First-principles data

* Cu on Si's site near the interface of pseudomorphic Si0.75Ge0.25 on Si(001), 2.0 Å into the Si0.75Ge0.25 from interface 1, at a site bonded to 4 Si: HSE06 (remark: one site in one model; one charge is only metastable) (+1/0) charge transition level above the VBM of Si0.75Ge0.25 -0.05 eV, trap level (+1/0) below E_C of Si0.75Ge0.25 0.96 eV, defect level (+1/0) above E_V of silicon 0.21 eV, (+1/0) charge transition level below the CBM of Si 0.92 eV, (-2/-3) charge transition level above the VBM of Si0.75Ge0.25 1.08 eV, trap level (-2/-3) below E_C of Si0.75Ge0.25 -0.16 eV